Computed values

[DD-r²SCANH] In2GaAl3N6 (R3), C atom occupying a N lattice site (site 2 of 4), 1/24 substitution (remark: doubtful): computed widest gap in the density of states around E_F = 1.657 eV